First-principles data

Task: estimate the r²SCAN50 result for CaPb2Br5Cl [Cm] (remark: doubtful: it includes the strain energy of another functional's geometry).
Answer: mixing enthalpy with respect to C2/m CaPb2Br6 and C2/m CaPb2Cl6 -2.192 meV atom⁻¹